Computed values

| Crystal | Case | Theory | Remark | Result |
|---|---|---|---|---|
| amorphous SiO2 with 4.1 OH/nm² | reaction O-H* + Mo(cht)(CO)3 → O-Mo(CO)3(cht·H)* (Mo(cht)(CO)3 = tricarbonyl(cycloheptatriene)molybdenum) at a full inhibitor layer of bis(dimethylamino)dimethylsilane (bound by SiMe2(NMe2)2 + H* → SiC4H12N* + C2H7N; 2.1 per nm²), less one molecule per cell,, 1.45 nm² supercell, gas pressure 10 Pa | transition-state theory on r²SCAN+rVV10 | not checked against measurements; a lower path may exist; one patch of a glass that a learned potential made; the reference layer relaxed to a lower form; the slab has a lower form; with estimated vibrations | Arrhenius activation energy referenced to the adsorbed state at 250 °C 1.51 eV; log10 of the attempt frequency for reaction from the adsorbed state in s⁻¹ at 250 °C 12.6; base-10 logarithm of the unimolecular rate constant from the adsorbed state in s⁻¹ at 250 °C -1.9; log10(k_−1/s⁻¹) for the reverse step at 250 °C 4.2; log10 of the forward rate per site in s⁻¹ at 250 °C, ignoring the reverse reaction -9.1 |
| bare (111) face of copper | reaction Ru(EtCp)2 → C14H17Ru* + H* (by C-H scission; Ru(EtCp)2 = bis(ethylcyclopentadienyl)ruthenium) at a full inhibitor layer of diethyl sulfide (bound by Et2S → C4H9S* + ½ H2; 2.7 per nm²), 1.48 nm² supercell, gas pressure 10 Pa | transition-state theory on r²SCAN+rVV10 | not checked against measurements; an unconfirmed saddle; the inhibitors move aside, over an unknown barrier; with estimated vibrations | Arrhenius activation energy referenced to the adsorbed state at 250 °C 1.50 eV; log10 of the attempt frequency for reaction from the adsorbed state in s⁻¹ at 250 °C 13.9; base-10 logarithm of the unimolecular rate constant from the adsorbed state in s⁻¹ at 250 °C -0.6; log10(k_−1/s⁻¹) for the reverse step at 250 °C 6.1; log10 of the reactive sticking coefficient at 250 °C -13.6 |
| H-passivated Si(100)-2×1 with each dimer atom bonded to one H | reaction AsH3 → AsH2* + H* (opening one of the surface's Si-Si bonds), 1.18 nm² supercell, gas pressure 10 Pa | transition-state theory on r²SCAN+rVV10 | this method missed its lab check on sticking probabilities | Arrhenius activation energy referenced to the adsorbed state at 250 °C 1.75 eV; log10 of the attempt frequency for reaction from the adsorbed state in s⁻¹ at 250 °C 11.7; base-10 logarithm of the unimolecular rate constant from the adsorbed state in s⁻¹ at 250 °C -5.2; log10(k_−1/s⁻¹) for the reverse step at 250 °C -6.8; log10 of the reactive sticking coefficient at 250 °C -18.8 |
| bare (110) face of tungsten | reaction Mo(CO)6 → Mo(CO)5* + CO* at a full inhibitor layer of butanal (bound by butanal → C4H7O* + ½ H2; 4.0 per nm²), 1.48 nm² supercell, gas pressure 10 Pa | transition-state theory on optB88-vdW//r²SCAN+rVV10 | not checked against measurements; from a constrained structure, not a true saddle; the inhibitors move aside, over an unknown barrier; with estimated vibrations | Arrhenius activation energy referenced to the adsorbed state at 250 °C 1.29 eV; base-10 logarithm of the unimolecular rate constant from the adsorbed state in s⁻¹ at 250 °C -2.5; log10(k_−1/s⁻¹) for the reverse step at 250 °C -0.4; log10 of the forward rate per site in s⁻¹ at 250 °C, ignoring the reverse reaction -10.8 |
| amorphous HfO2 with 6.7 OH/nm² | reaction OH* + pyrrole → NC4H4* + H2O, 1.19 nm² supercell, gas pressure 10 Pa | transition-state theory on HSE06-D3(BJ)//r²SCAN+rVV10 | r2SCAN+rVV10 missed its lab check on sticking probabilities; an approximate top, which may be no true saddle; one patch of a glass that a learned potential made | Arrhenius activation energy referenced to the adsorbed state at 250 °C 0.53 eV; base-10 logarithm of the unimolecular rate constant from the adsorbed state in s⁻¹ at 250 °C 6.5; log10(k_−1/s⁻¹) for the reverse step at 250 °C 11.2; log10 of the reactive sticking coefficient at 250 °C -5.3 |
| non-crystalline Si3N4 with 4.3 surface NH2 and 4.3 surface NH per square nanometer | reaction [C5H7O2]* + Ru(C6H6)(chd) → [C5H7O2]Ru(C6H6)* + chd (Ru(C6H6)(chd) = (benzene)(1,3-cyclohexadiene)ruthenium) at a full inhibitor layer of acetylacetone (enol) (bound by Hacac + NH2* → C5H7O2* + NH3; 3.4 per nm²), 1.16 nm² supercell, gas pressure 10 Pa | transition-state theory on optB88-vdW//r²SCAN+rVV10 | not checked against measurements; from a constrained structure, not a true saddle; its edge-sharing tetrahedra may be unusually reactive; one patch of a glass that a learned potential made; the products lie above the transition state; the slab has a lower form; with estimated vibrations | Arrhenius activation energy referenced to the adsorbed state at 250 °C 2.53 eV; base-10 logarithm of the unimolecular rate constant from the adsorbed state in s⁻¹ at 250 °C -11.1; log10 of the reactive sticking coefficient at 250 °C -26.4 |
| H-passivated Ge(100)-2×1 with each dimer atom bonded to one H | reaction Ge-H* + BuSH → Ge-SBu* + H2 (BuSH = butanethiol), 1.28 nm² supercell, gas pressure 10 Pa | transition-state theory on optB88-vdW//r²SCAN+rVV10 | r2SCAN+rVV10 missed its lab check on sticking probabilities | Arrhenius activation energy referenced to the adsorbed state at 250 °C 1.44 eV; base-10 logarithm of the unimolecular rate constant from the adsorbed state in s⁻¹ at 250 °C -1.7; log10(k_−1/s⁻¹) for the reverse step at 250 °C -7.8; log10 of the reactive sticking coefficient at 250 °C -14.5 |
| bare (0001) face of ruthenium | reaction HfCp(NMe2)3 → C11H22HfN3* + H* (by C-H scission; HfCp(NMe2)3 = (cyclopentadienyl)tris(dimethylamido)hafnium) at a full inhibitor layer of butylamine (bound by BuNH2 → C4H10N* + ½ H2; 2.5 per nm²), 1.57 nm² supercell, gas pressure 10 Pa | transition-state theory on rev-vdW-DF2//r²SCAN+rVV10 | not checked against measurements; the inhibitors move aside, over an unknown barrier; with estimated vibrations | Arrhenius activation energy referenced to the adsorbed state at 250 °C 1.13 eV; base-10 logarithm of the unimolecular rate constant from the adsorbed state in s⁻¹ at 250 °C -2.5; log10(k_−1/s⁻¹) for the reverse step at 250 °C 0.5; log10 of the reactive sticking coefficient at 250 °C -15.7 |
| amorphous Al2O3 with 7.2 OH/nm² | reaction O-H* + Ti(NMe2)4 → O-Ti(NMe2)3* + HNMe2 (Ti(NMe2)4 = tetrakis(dimethylamido)titanium), 1.11 nm² supercell, gas pressure 10 Pa | transition-state theory on r²SCAN+rVV10 | this method missed its lab check on sticking probabilities; one patch of a glass that a learned potential made; other bonds change too; the slab has a lower form | Arrhenius activation energy referenced to the adsorbed state at 250 °C 0.22 eV; log10 of the attempt frequency for reaction from the adsorbed state in s⁻¹ at 250 °C 11.4; base-10 logarithm of the unimolecular rate constant from the adsorbed state in s⁻¹ at 250 °C 9.3; log10(k_−1/s⁻¹) for the reverse step at 250 °C 11.4; log10 of the reactive sticking coefficient at 250 °C -0.1 |
| amorphous Ta2O5 with 4.7 OH/nm² | reaction O-H* + HfCl4 → O-HfCl3* + HCl at a full inhibitor layer of trimethoxy(propyl)silane (bound by Si(nPr)(OMe)3 + H* → SiC5H13O2* + CH4O; 1.6 per nm²), 1.27 nm² supercell, gas pressure 10 Pa | transition-state theory on ωB97M-V//r²SCAN+rVV10 | not checked against measurements; one patch of a glass that a learned potential made; the slab has a lower form; with estimated vibrations | Arrhenius activation energy referenced to the adsorbed state at 250 °C 0.71 eV; base-10 logarithm of the unimolecular rate constant from the adsorbed state in s⁻¹ at 250 °C 6.2; log10(k_−1/s⁻¹) for the reverse step at 250 °C 8.9; E_a for desorption of the gaseous product (Arrhenius, 250 °C) 0.31 eV; decadic logarithm of the rate constant for release of the gaseous product from the surface in s⁻¹ at 250 °C 12.5; log10 of the reactive sticking coefficient at 250 °C 0.0 |
| clean TiN(100) | reaction [C4H10O3P]* + Ru(PhEt)(Et-chd) → [C4H10O3P]Ru(PhEt)* + Et-chd (Ru(PhEt)(Et-chd) = (1-ethyl-1,4-cyclohexadiene)(ethylbenzene)ruthenium) at a full inhibitor layer of butylphosphonic acid (bound by BuPO3H2 → PC4H10O3* + ½ H2; 5.6 per nm²), 1.78 nm² supercell, gas pressure 10 Pa | transition-state theory on optB88-vdW//r²SCAN+rVV10 | not checked against measurements; from a constrained structure, not a true saddle; its electronic state is in doubt; with estimated vibrations | Arrhenius activation energy referenced to the adsorbed state at 250 °C 8.91 eV; base-10 logarithm of the unimolecular rate constant from the adsorbed state in s⁻¹ at 250 °C -71.9 |
| bare Mo(110) | reaction C6H6 → C6H5* + H* (by C-H scission), 1.12 nm² cell, gas at 10 Pa | transition-state theory on rev-vdW-DF2//r²SCAN+rVV10 | this method missed its lab check on sticking probabilities | Arrhenius activation energy referenced to the adsorbed state at 250 °C 0.73 eV; base-10 logarithm of the unimolecular rate constant from the adsorbed state in s⁻¹ at 250 °C 6.4; log10(k_−1/s⁻¹) for the reverse step at 250 °C 5.6; log10 of the reactive sticking coefficient at 250 °C 0.0 |
| amorphous TiO2 with 4.1 OH/nm² | reaction O-H* + Hf(NMe2)4 → O-Hf(NMe2)3* + HNMe2 (Hf(NMe2)4 = tetrakis(dimethylamido)hafnium) at a full inhibitor layer of trimethoxy(propyl)silane (bound by Si(nPr)(OMe)3 + H* → SiC5H13O2* + CH4O; 2.0 per nm²), 1.46 nm² supercell, gas pressure 10 Pa | transition-state theory on optB88-vdW//r²SCAN+rVV10 | not checked against measurements; from a constrained structure, not a true saddle; one patch of a glass that a learned potential made; other bonds change too; the top may be a constrained point on the way into the layer; with estimated vibrations | Arrhenius activation energy referenced to the adsorbed state at 250 °C 0.62 eV; base-10 logarithm of the unimolecular rate constant from the adsorbed state in s⁻¹ at 250 °C 3.3; log10(k_−1/s⁻¹) for the reverse step at 250 °C 0.7; log10 of the reactive sticking coefficient at 250 °C -5.1 |